Computed values

Q: What does PBEsol on rescaled r2SCAN geometries give for a substrate-free layer, 0.61 nm thick, parallel to the (112) plane of diplatinum silicide (Pt2Si) (I4/mmm) (thickness of 3 atomic planes) (remark: not checked against measurements)?
A: The energy ΔE above the bulk crystalline phase (T = 0 K) is 0.512 eV atom⁻¹ and the (E − E_bulk)/A at 0 K (A the nominal surface area) is 1.63 J m⁻².